According to ωB97M-V/C-PCM//B3LYP-D4, the aqueous cleavage of the Si-N bond of Si(NHSiH3)3-NH2 (a cluster model of silicon nitride) by H3PO4 with H3O⁺ (3 further explicit waters, etchant at 1 mol/L, its parts already together, associative path) (remark: this method missed its lab check) has a free energy of the pre-reaction complex with respect to the isolated reactants at 25 °C of -6.7 kJ/mol, a Gibbs free energy change at 25 °C from the separated reactants to transition state 1 (Si-O bond-forming step) of 5.5 kJ/mol, a relative Gibbs energy of intermediate 1 (adduct, 25 °C, separated reactants = 0) of -1.7 kJ/mol, a Gibbs free energy of the second transition state (H transfer) relative to the separated reactants at 25 °C of -1.5 kJ/mol, a Gibbs free energy of the second intermediate (adduct) relative to the separated reactants at 25 °C of -35.7 kJ/mol and a Gibbs free energy of TS3 (Si-N bond cleavage) relative to the separated reactants at 25 °C of -25.4 kJ/mol.

According to ωB97M-V/SMD//B3LYP-D4, aq. Br2 oxidation of In(OH)2(H2O)-PH2 (In-P bond, InP cluster model) (3 further explicit waters, etchant at 1 mol/L, multistep oxidation) (remark: this method missed its lab check; includes the metal's uptake of water; the metal may hold too few waters) has a free energy of the pre-reaction complex with respect to the isolated reactants at 25 °C of 9.1 kJ/mol, a Gibbs energy of the first intermediate relative to the separated reactants, with the bond whole and no new group other than water on the metal after the oxidant has split, 25 °C of -161.0 kJ/mol, a ΔG_INT2 vs. infinitely separated reactants, intact bond and no new non-aqua ligand at the metal after oxidant scission, 25 °C of -170.9 kJ/mol, a Gibbs free energy of TS3 (In-P bond cleavage) relative to the separated reactants at 25 °C of -164.8 kJ/mol and a G_rel of the product complex (25 °C, reference: infinitely separated reactants) of -286.9 kJ/mol.

According to ωB97M-V/C-PCM//B3LYP-D4, acid hydrolysis of the Si–O bond in SiF3-OZr(OH)3 (zirconium silicate cluster model) with H3O⁺ in aqueous solution (3 further explicit waters, etchant at 1 mol/L, associative path) (remark: this method missed its lab check; includes the metal's uptake of water; the metal may hold too few waters; forms with a further bridge, which can be much lower, were left out) has a free energy of the pre-reaction complex with respect to the isolated reactants at 25 °C of -70.7 kJ/mol, a ΔG_TS1 referenced to the separate reactants (Si–O bond making and H transfer, T = 25 °C) of -24.7 kJ/mol, a relative Gibbs energy of intermediate 1 (adduct, 25 °C, separated reactants = 0) of -47.5 kJ/mol, a Gibbs free energy of the second transition state (H transfer) relative to the separated reactants at 25 °C of -2.9 kJ/mol, a Gibbs free energy of the second intermediate (adduct) relative to the separated reactants at 25 °C of -38.9 kJ/mol and a Gibbs free energy of TS3 (Si-O bond cleavage) relative to the separated reactants at 25 °C of -26.6 kJ/mol.

According to ωB97M-V/C-PCM//B3LYP-D4, acid hydrolysis of the W–O bond in the WO3 cluster model WO2(OH)-OWO2OH by aqueous H3O⁺ (2 further explicit waters, etchant at 1 mol/L, hydrolysis) (remark: this method missed its lab check; includes the metal's uptake of water; the metal may hold too few waters; forms with a further bridge, which can be much lower, were left out) has a free energy of the pre-reaction complex with respect to the isolated reactants at 25 °C of -34.0 kJ/mol and a G_rel of the product complex (25 °C, reference: infinitely separated reactants) of 10.1 kJ/mol.

According to r2SCAN-D4/SMD//B3LYP-D4, the aqueous cleavage of the Si-N bond of SiCl(OH)2-NHSiH3 (a cluster model of nitride with leftover Cl) by H2F3⁻ (3 further explicit waters, etchant at 1 mol/L, associative path) (remark: this method missed its lab check) has a free energy of the pre-reaction complex with respect to the isolated reactants at 25 °C of -1.9 kJ/mol, a ΔG_TS1 referenced to the separate reactants (Si–F bond making and H transfer, T = 25 °C) of 27.4 kJ/mol, a relative Gibbs energy of intermediate 1 (adduct, 25 °C, separated reactants = 0) of -7.9 kJ/mol, a Gibbs free energy of the second transition state (H transfer) relative to the separated reactants at 25 °C of 1.9 kJ/mol, a Gibbs free energy of the second intermediate (adduct) relative to the separated reactants at 25 °C of -22.4 kJ/mol and a Gibbs free energy of TS3 (Si-N bond cleavage) relative to the separated reactants at 25 °C of -13.8 kJ/mol.

According to ωB97M-V/SMD//B3LYP-D4, HF-induced splitting of Si(OH)F2-OSiH3 (SiO2 model cluster) at its Si–O bond under aqueous conditions (4 further explicit waters, etchant at 1 mol/L, associative path) (remark: this method missed its lab check) has a free energy of the pre-reaction complex with respect to the isolated reactants at 25 °C of 19.4 kJ/mol, a ΔG_TS1 referenced to the separate reactants (Si–F bond making and H transfer, T = 25 °C) of 37.6 kJ/mol, a free energy of the adduct intermediate relative to the isolated reactants at 25 °C of 4.2 kJ/mol, a free energy of the second transition state (Si–O bond breaking and hydrogen transfer) with respect to the isolated reactants at 25 °C of 30.9 kJ/mol and a G_rel of the product complex (25 °C, reference: infinitely separated reactants) of 18.8 kJ/mol.

At the PBE0-D3(BJ)/SMD//B3LYP-D4 level, Si-Si scission by HF2⁻(aq) (Si model cluster: Si(SiH3)(OH)2-SiH3) (1 further explicit water, etchant at 1 mol/L, associative path) (remark: this method missed its lab check; with so few waters the separated reactants lie too high, so the etchant seems too reactive) shows a free energy of the pre-reaction complex with respect to the isolated reactants at 25 °C of 3.4 kJ/mol, a relative Gibbs energy of intermediate 1 (adduct, 25 °C, separated reactants = 0) of 29.3 kJ/mol, a Gibbs energy change from the separated reactants to transition state 2 (Si–Si bond scission) at 25 °C of 58.5 kJ/mol, a Gibbs energy of the 2nd intermediate with respect to the infinitely separated reactants at 25 °C (bond ruptured, new group attached to the centre) of 33.8 kJ/mol, a ΔG(TS3, 2 H transfers) vs. separated reactants at 25 °C of 37.5 kJ/mol and a G_rel of the product complex (25 °C, reference: infinitely separated reactants) of -85.8 kJ/mol.

According to r2SCAN-D4/SMD//B3LYP-D4, the aqueous cleavage of the Al-O bond of AlCl2(H2O)-OAl(OH)2(H2O) (a cluster model of Al2O3) by H3PO4 (3 further explicit waters, etchant at 1 mol/L, a path on which the metal first binds the new group) (remark: this method missed its lab check; includes the metal's uptake of water; the metal may hold too few waters; forms with a further bridge, which can be much lower, were left out) has a free energy of the pre-reaction complex with respect to the isolated reactants at 25 °C of -55.5 kJ/mol, a Gibbs free energy change at 25 °C from the separated reactants to transition state 1 (Al-O bond-forming step) of -23.6 kJ/mol, a Gibbs free energy of the intermediate (bond intact, new non-water ligand on the metal) relative to the separated reactants at 25 °C of -55.3 kJ/mol, a Gibbs energy at 25 °C of the second transition state, where the aluminum–oxygen bond breaks, referenced to infinitely separated reactants of -24.8 kJ/mol and a G_rel of the product complex (25 °C, reference: infinitely separated reactants) of -55.5 kJ/mol.

According to ωB97M-V/C-PCM//B3LYP-D4, HF-induced splitting of Ga(NH2)2(NH3)-NHGa(NH2)2(NH3) (GaN model cluster) at its Ga–N bond under aqueous conditions (3 further explicit waters, etchant at 1 mol/L, a path on which the metal first binds the new group) (remark: this method missed its lab check; includes the metal's uptake of water; the metal may hold too few waters; forms with a further bridge, which can be much lower, were left out) has a free energy of the pre-reaction complex with respect to the isolated reactants at 25 °C of -149.6 kJ/mol, a Gibbs free energy change at 25 °C from the separated reactants to transition state 1 (Ga-F bond-forming step) of -96.9 kJ/mol, a Gibbs free energy of the intermediate (bond intact, new non-water ligand on the metal) relative to the separated reactants at 25 °C of -123.2 kJ/mol, a Gibbs energy at 25 °C of the second transition state, where the gallium–nitrogen bond breaks, referenced to infinitely separated reactants of -84.0 kJ/mol and a G_rel of the product complex (25 °C, reference: infinitely separated reactants) of -135.3 kJ/mol.

At the PBE0-D3(BJ)/SMD//B3LYP-D4 level, the aqueous cleavage of the Ti-O bond of Ti(OH)3-OTi(OH)3 (a cluster model of TiO2) by OH⁻ (6 further explicit waters, etchant at 1 mol/L, hydrolysis) (remark: this method missed its lab check; includes the metal's uptake of water; the metal may hold too few waters; forms with a further bridge, which can be much lower, were left out) shows a free energy of the pre-reaction complex with respect to the isolated reactants at 25 °C of -54.0 kJ/mol, a transition-state Gibbs energy with respect to the separated reactants (Ti–O scission, 25 °C) of -9.9 kJ/mol and a G_rel of the product complex (25 °C, reference: infinitely separated reactants) of -27.3 kJ/mol.

At the r2SCAN-D4/SMD//B3LYP-D4 level, the aqueous cleavage of the Si-H bond of SiF3-H by HF2⁻ with NH4⁺ (3 further explicit waters, etchant at 1 mol/L, its parts already together, associative path) (remark: this method missed its lab check) shows a free energy of the pre-reaction complex with respect to the isolated reactants at 25 °C of 29.0 kJ/mol, a relative Gibbs energy of intermediate 1 (adduct, 25 °C, separated reactants = 0) of 6.9 kJ/mol, a Gibbs free energy of TS2 (Si–F bond formation) relative to the separated reactants at 25 °C of 15.3 kJ/mol, a Gibbs free energy of the second intermediate (adduct) relative to the separated reactants at 25 °C of -13.0 kJ/mol, a G_rel of the 3rd intermediate (adduct, T = 25 °C, zero at isolated reactants) of -26.1 kJ/mol and a relative Gibbs energy of transition state 4 with respect to the separated reactants, Si-F bond forming and H transfer, at 25 °C of 1.2 kJ/mol.

According to r2SCAN-D4/SMD//B3LYP-D4, the aqueous cleavage of the Al-O bond of AlCl2(H2O)-OAl(OH)2(H2O) (a cluster model of Al2O3) by HF2⁻ (3 further explicit waters, etchant at 1 mol/L, a path on which the metal first binds the new group) (remark: this method missed its lab check; includes the metal's uptake of water; the metal may hold too few waters; forms with a further bridge, which can be much lower, were left out) has a free energy of the pre-reaction complex with respect to the isolated reactants at 25 °C of -41.8 kJ/mol, a ΔG_TS1 referenced to the separate reactants (Al–F bond making and H transfer, T = 25 °C) of -21.6 kJ/mol, a Gibbs free energy at 25 °C of intermediate Int1 (after the metal binds a new ligand other than water, before bond cleavage) referenced to the infinitely separated reactants of -69.7 kJ/mol, a G(TS2) − G(separated reactants) for the Al–F bond-forming and H-transfer step at 25 °C of -41.3 kJ/mol, a G(INT2) − G(separated reactants) at 25 °C (bond intact, new non-aqua ligand on the metal) of -86.5 kJ/mol and a Gibbs free energy of TS3 (Al-O bond cleavage) relative to the separated reactants at 25 °C of -54.9 kJ/mol.

According to ωB97M-V/C-PCM//B3LYP-D4, the attack of OH⁻, accompanied by N(CH3)4⁺, that cleaves the Si–N bond of Si(CH3)(OH)2-NHSiH3 (a molecular model of SiCN) in water (3 further explicit waters, etchant at 1 mol/L, its parts already together, associative path) (remark: this method missed its lab check) has a free energy of the pre-reaction complex with respect to the isolated reactants at 25 °C of -10.3 kJ/mol, a ΔG_TS1 referenced to the separate reactants (Si–O bond making and H transfer, T = 25 °C) of 38.3 kJ/mol, a free energy of the adduct intermediate relative to the isolated reactants at 25 °C of 15.0 kJ/mol, a free energy of the second transition state (Si–N bond breaking and hydrogen transfer) with respect to the isolated reactants at 25 °C of 54.8 kJ/mol and a G_rel of the product complex (25 °C, reference: infinitely separated reactants) of -47.9 kJ/mol.

At the PBE0-D3(BJ)/SMD//B3LYP-D4 level, the edge-site SiF2-Si bond of a Si10 cluster model of H-terminated Si(100), oxidized in water by H2O2 + F⁻ (3 further explicit waters, etchant at 1 mol/L, its parts already together, multistep oxidation) (remark: this method missed its lab check) shows a free energy of the pre-reaction complex with respect to the isolated reactants at 25 °C of 17.8 kJ/mol, a Gibbs free energy change at 25 °C from the separated reactants to transition state 1 (Si-F bond-forming step) of 22.0 kJ/mol, a free energy of the adduct intermediate relative to the isolated reactants at 25 °C of -4.5 kJ/mol, a Gibbs energy of the second transition state relative to the separated reactants (2 Si-O bonds form, Si-Si breaks, O-O breaks and 3 H transfers, 25 °C) of 48.9 kJ/mol and a G_rel of the product complex (25 °C, reference: infinitely separated reactants) of -503.3 kJ/mol.

At the ωB97M-V/SMD//B3LYP-D4 level, the aqueous cleavage of the P-O bond of PO(OH)2-OPO(OH)2 (a cluster model of phosphosilicate glass) by F⁻ (3 further explicit waters, etchant at 1 mol/L, associative path) (remark: this method missed its lab check) shows a free energy of the pre-reaction complex with respect to the isolated reactants at 25 °C of -56.4 kJ/mol.

At the LC-ωPBE-D3(BJ)/SMD//B3LYP-D4 level, Ga–O bond cleavage in GaCl2(H2O)-OGa(OH)2(H2O) (a cluster model of Ga2O3) by HF together with H3O⁺ in aqueous solution (3 further explicit waters, etchant at 1 mol/L, its parts already together, a path on which the metal first binds the new group) (remark: this method missed its lab check; includes the metal's uptake of water; the metal may hold too few waters; forms with a further bridge, which can be much lower, were left out) shows a free energy of the pre-reaction complex with respect to the isolated reactants at 25 °C of -40.8 kJ/mol, a Gibbs free energy change at 25 °C from the separated reactants to transition state 1 (Ga-F bond-forming step) of -18.2 kJ/mol, a Gibbs free energy of the intermediate (bond intact, new non-water ligand on the metal) relative to the separated reactants at 25 °C of -37.8 kJ/mol and a G_rel of the product complex (25 °C, reference: infinitely separated reactants) of -28.0 kJ/mol.

According to DLPNO-CCSD(T)/CBS//B3LYP-D4 plus ωB97M-V/SMD solvation, Si–H bond cleavage in SiH2(OH)-H by HF in aqueous solution (3 further explicit waters, etchant at 1 mol/L, associative path) (remark: this method missed its lab check) has a free energy of the pre-reaction complex with respect to the isolated reactants at 25 °C of 20.3 kJ/mol, a free energy of the adduct intermediate relative to the isolated reactants at 25 °C of 66.1 kJ/mol, a Gibbs free energy ΔG at 25 °C of the second transition state, in which the Si–H bond breaks and hydrogen is transferred, referenced to infinitely separated reactants of 71.0 kJ/mol and a G_rel of the product complex (25 °C, reference: infinitely separated reactants) of -83.3 kJ/mol.

At the ωB97M-V/C-PCM//B3LYP-D4 level, the aqueous oxidation of the Si-Ge bond of SiH2-Ge on an edge of a ten-atom cage cut from silicon and capped with H, as on a (100) face, with Si elsewhere (a cluster model of SiGe) by peracetic acid (3 further explicit waters, etchant at 1 mol/L, one-step oxidation) (remark: this method missed its lab check) shows a free energy of the pre-reaction complex with respect to the isolated reactants at 25 °C of 33.9 kJ/mol and a G_rel of the product complex (25 °C, reference: infinitely separated reactants) of -369.6 kJ/mol.

According to ωB97M-V/SMD//B3LYP-D4, the aqueous cleavage of the Si-N bond of Si(NHSiH3)(NH2)2-NH2 (a cluster model of silicon nitride) by F⁻ with NH4⁺ (3 further explicit waters, etchant at 1 mol/L, its parts already together, associative path) (remark: this method missed its lab check) has a free energy of the pre-reaction complex with respect to the isolated reactants at 25 °C of 29.2 kJ/mol, a Gibbs free energy change at 25 °C from the separated reactants to transition state 1 (Si-F bond-forming step) of 36.1 kJ/mol, a free energy of the adduct intermediate relative to the isolated reactants at 25 °C of -18.5 kJ/mol, a Gibbs energy at 25 °C of the second transition state, where the silicon–nitrogen bond breaks, referenced to infinitely separated reactants of 2.0 kJ/mol and a G_rel of the product complex (25 °C, reference: infinitely separated reactants) of -58.8 kJ/mol.

At the ωB97M-V/C-PCM//B3LYP-D4 level, the aqueous cleavage of the Si-O bond of Si(OH)2-O in the ring Si(OH)2O(SiH2O)3 (a cluster model of SiO2) by HO2⁻ (keeping its O-O bond) (3 further explicit waters, etchant at 1 mol/L, associative path) (remark: this method missed its lab check) shows a free energy of the pre-reaction complex with respect to the isolated reactants at 25 °C of -23.1 kJ/mol, a Gibbs free energy change at 25 °C from the separated reactants to transition state 1 (Si-O bond-forming step) of 17.6 kJ/mol, a free energy of the adduct intermediate relative to the isolated reactants at 25 °C of -1.5 kJ/mol, a Gibbs energy at 25 °C of the second transition state, where the silicon–oxygen bond breaks, referenced to infinitely separated reactants of 33.7 kJ/mol and a G_rel of the product complex (25 °C, reference: infinitely separated reactants) of -6.9 kJ/mol.

At the PBE0-D3(BJ)/SMD//B3LYP-D4 level, the H3PO4-assisted hydrolysis of the Si–N bond of SiF2-NH in the SiF2NH(SiH2NH) ring (a silicon nitride cluster model) in aqueous solution (3 further explicit waters, etchant at 1 mol/L, associative path) (remark: this method missed its lab check) shows a free energy of the pre-reaction complex with respect to the isolated reactants at 25 °C of 20.1 kJ/mol, a Gibbs free energy change at 25 °C from the separated reactants to transition state 1 (Si-O bond-forming step) of 28.8 kJ/mol, a relative Gibbs energy of intermediate 1 (adduct, 25 °C, separated reactants = 0) of 16.7 kJ/mol, a relative Gibbs energy of TS2 (3 H transfers, 25 °C, separated reactants = 0) of 23.1 kJ/mol, a Gibbs free energy of the second intermediate (adduct) relative to the separated reactants at 25 °C of -66.2 kJ/mol and a Gibbs free energy of TS3 (Si-O bond formation) relative to the separated reactants at 25 °C of -22.6 kJ/mol.

At the LC-ωPBE-D3(BJ)/SMD//B3LYP-D4 level, H3PO4-induced splitting of WO2(OH)-OWO2OH (WO3 model cluster) at its W–O bond under aqueous conditions (no further explicit waters, etchant at 1 mol/L, a path on which the metal first binds the new group) (remark: this method missed its lab check; includes the metal's uptake of water; the metal may hold too few waters; forms with a further bridge, which can be much lower, were left out) shows a free energy of the pre-reaction complex with respect to the isolated reactants at 25 °C of -9.0 kJ/mol, a Gibbs free energy change at 25 °C from the separated reactants to transition state 1 (W-O bond-forming step) of -0.3 kJ/mol, a Gibbs free energy at 25 °C of intermediate Int1 (after the metal binds a new ligand other than water, before bond cleavage) referenced to the infinitely separated reactants of -23.8 kJ/mol, a Gibbs free energy of TS2 (W–O bond formation) relative to the separated reactants at 25 °C of -7.5 kJ/mol, a G(INT2) − G(separated reactants) at 25 °C (bond intact, new non-aqua ligand on the metal) of -17.2 kJ/mol and a G_rel of the product complex (25 °C, reference: infinitely separated reactants) of 7.4 kJ/mol.

At the LC-ωPBE-D3(BJ)/SMD//B3LYP-D4 level, the edge-site SiH(OH)-Si bond of a Si10 cluster model of H-terminated Si(100), oxidized in water by H2O2 + F⁻ (3 further explicit waters, etchant at 1 mol/L, its parts already together, multistep oxidation) (remark: this method missed its lab check) shows a free energy of the pre-reaction complex with respect to the isolated reactants at 25 °C of 6.9 kJ/mol, a ΔG(separated reactants → TS1) for Si-O formation with 2 H transfers at 25 °C of 63.1 kJ/mol, a free energy of the adduct intermediate relative to the isolated reactants at 25 °C of 58.4 kJ/mol, a Gibbs free energy of TS2 (Si–O bond formation, Si–Si and O–O bond cleavage, 2 H transfers) relative to the separated reactants at 25 °C of 79.2 kJ/mol and a G_rel of the product complex (25 °C, reference: infinitely separated reactants) of -478.5 kJ/mol.

At the LC-ωPBE-D3(BJ)/SMD//B3LYP-D4 level, the aqueous oxidation of the Ge-H bond of GeH3-H by ClO⁻ (3 further explicit waters, etchant at 1 mol/L, one-step oxidation) (remark: this method missed its lab check) shows a free energy of the pre-reaction complex with respect to the isolated reactants at 25 °C of 27.5 kJ/mol, a Gibbs energy of the transition state relative to the separated reactants (Ge-O forms, H-O forms, Ge-H breaks and O-Cl breaks, 25 °C) of 160.7 kJ/mol and a G_rel of the product complex (25 °C, reference: infinitely separated reactants) of -316.5 kJ/mol.

At the ωB97M-V/SMD//B3LYP-D4 level, Al–N bond cleavage in Al(OH)F(H2O)-NHAl(OH)2(H2O) (a cluster model of AlN) by HF together with H3O⁺ in aqueous solution (3 further explicit waters, etchant at 1 mol/L, its parts already together, a path on which the metal first binds the new group) (remark: this method missed its lab check; includes the metal's uptake of water; the metal may hold too few waters; forms with a further bridge, which can be much lower, were left out) shows a free energy of the pre-reaction complex with respect to the isolated reactants at 25 °C of -64.4 kJ/mol, a Gibbs free energy change at 25 °C from the separated reactants to transition state 1 (Al-F bond-forming step) of -57.7 kJ/mol, a Gibbs free energy of the intermediate (bond intact, new non-water ligand on the metal) relative to the separated reactants at 25 °C of -88.6 kJ/mol, a Gibbs energy at 25 °C of the second transition state, where the aluminum–nitrogen bond breaks, referenced to infinitely separated reactants of -35.4 kJ/mol and a G_rel of the product complex (25 °C, reference: infinitely separated reactants) of -155.2 kJ/mol.

At the r2SCAN-D4/SMD//B3LYP-D4 level, the attack of OH⁻, accompanied by N(CH3)4⁺, that cleaves the Ge–Si bond of GeH(SiH3)(OH)-SiH3 (a molecular model of SiGe) in water (3 further explicit waters, etchant at 1 mol/L, its parts already together, direct path with no adduct) (remark: this method missed its lab check) shows a free energy of the pre-reaction complex with respect to the isolated reactants at 25 °C of -1.2 kJ/mol, a free energy of activation for step 1 (Ge-Si bond rupture with Ge-O bond formation) relative to the separate reactants at 25 °C of 89.3 kJ/mol, a Gibbs free energy change from the separated reactants to the bond-cleaved intermediate bearing a new group on the central atom at 25 °C of 70.2 kJ/mol, a Gibbs free energy of the second transition state (H transfer) relative to the separated reactants at 25 °C of 72.0 kJ/mol and a G_rel of the product complex (25 °C, reference: infinitely separated reactants) of -4.8 kJ/mol.

At the LC-ωPBE-D3(BJ)/SMD//B3LYP-D4 level, the H2SO4-facilitated splitting of the Si–N linkage of Si(NH2)2F-NHSiH3 (a molecular model of silicon nitride) by water in aqueous media (3 further explicit waters, etchant at 1 mol/L, its parts already together, associative path) (remark: this method missed its lab check) shows a free energy of the pre-reaction complex with respect to the isolated reactants at 25 °C of -7.8 kJ/mol and a Gibbs free energy change at 25 °C from the separated reactants to transition state 1 (Si-O bond-forming step) of -0.7 kJ/mol.

According to LC-ωPBE-D3(BJ)/SMD//B3LYP-D4, the aqueous cleavage of the Si-O bond of Si(OH)3-OH by OH⁻ (2 further explicit waters, etchant at 1 mol/L, associative path) (remark: this method missed its lab check) has a free energy of the pre-reaction complex with respect to the isolated reactants at 25 °C of -12.4 kJ/mol, a Gibbs free energy change at 25 °C from the separated reactants to transition state 1 (Si-O bond-forming step) of 33.5 kJ/mol, a free energy of the adduct intermediate relative to the isolated reactants at 25 °C of 7.1 kJ/mol, a Gibbs energy at 25 °C of the second transition state, where the silicon–oxygen bond breaks, referenced to infinitely separated reactants of 34.4 kJ/mol and a G_rel of the product complex (25 °C, reference: infinitely separated reactants) of -18.4 kJ/mol.

At the ωB97M-V/SMD//B3LYP-D4 level, the rupture of the Si–N linkage of Si(OH)3-NHSi(OH)3, a molecular model of silicon nitride, by F⁻ together with NH4⁺ in aqueous medium (3 further explicit waters, etchant at 1 mol/L, its parts already together, associative path) (remark: this method missed its lab check) shows a free energy of the pre-reaction complex with respect to the isolated reactants at 25 °C of -0.9 kJ/mol, a Gibbs free energy change at 25 °C from the separated reactants to transition state 1 (Si-F bond-forming step) of 30.9 kJ/mol, a relative Gibbs energy of intermediate 1 (adduct, 25 °C, separated reactants = 0) of 19.3 kJ/mol, a Gibbs free energy of the second transition state (H transfer) relative to the separated reactants at 25 °C of 34.9 kJ/mol, a Gibbs free energy of the second intermediate (adduct) relative to the separated reactants at 25 °C of 3.5 kJ/mol and a Gibbs free energy of TS3 (Si-N bond cleavage) relative to the separated reactants at 25 °C of 18.7 kJ/mol.

According to PBE0-D3(BJ)/SMD//B3LYP-D4, the aqueous oxidation of the Si-B bond of Si(OH)3-BH3⁻ (a cluster model of boron-doped silicon) by HO2⁻ (3 further explicit waters, etchant at 1 mol/L, one-step oxidation) (remark: this method missed its lab check; continuum solvation is poor at so high a charge) has a free energy of the pre-reaction complex with respect to the isolated reactants at 25 °C of 12.4 kJ/mol, a Gibbs energy of the transition state relative to the separated reactants (Si-O forms, B-O forms, Si-B breaks, O-O breaks and H transfer, 25 °C) of 76.8 kJ/mol and a G_rel of the product complex (25 °C, reference: infinitely separated reactants) of -468.5 kJ/mol.

According to DLPNO-CCSD(T)/CBS//B3LYP-D4 plus ωB97M-V/SMD solvation, the scission of the Si-N bond of SiF3-NHSiH3 (a Si3N4 model cluster) by HF2⁻ in aqueous solution (1 further explicit water, etchant at 1 mol/L, associative path) (remark: this method missed its lab check; with so few waters the separated reactants lie too high, so the etchant seems too reactive) has a free energy of the pre-reaction complex with respect to the isolated reactants at 25 °C of 20.9 kJ/mol, a relative Gibbs energy of intermediate 1 (adduct, 25 °C, separated reactants = 0) of -25.2 kJ/mol, a ΔG‡ of TS2 measured from the separated reactants at 25 °C (Si–O formation with 2 H transfers) of 12.6 kJ/mol, a Gibbs free energy of the second intermediate (adduct) relative to the separated reactants at 25 °C of -46.0 kJ/mol, a Gibbs free energy of TS3 (Si-N bond cleavage) relative to the separated reactants at 25 °C of -27.0 kJ/mol and a G_rel of the product complex (25 °C, reference: infinitely separated reactants) of -57.1 kJ/mol.

At the ωB97M-V/C-PCM//B3LYP-D4 level, the aqueous cleavage of the Si-Si bond of SiH-Si at a corner of a ten-atom cage cut from silicon and capped with H, as on a (111) face (a cluster model of silicon) by water (helped by NH3) (3 further explicit waters, etchant at 1 mol/L, direct path with no adduct) (remark: this method missed its lab check) shows a free energy of the pre-reaction complex with respect to the isolated reactants at 25 °C of 36.2 kJ/mol, a ΔG(TS1) vs. separated reactants (Si-O forms, Si-Si breaks, H transfer, 25 °C) of 84.0 kJ/mol, a Gibbs free energy change from the separated reactants to the bond-cleaved intermediate bearing a new group on the central atom at 25 °C of 73.8 kJ/mol, a Gibbs free energy of the second transition state (H transfer) relative to the separated reactants at 25 °C of 90.6 kJ/mol and a G_rel of the product complex (25 °C, reference: infinitely separated reactants) of -2.4 kJ/mol.